First-principles data

* CoTlSbF₆ (P3): HSE calculated direct gap Eg^dir 4.84 eV, calculated energy gap including spin-orbit interaction 4.79 eV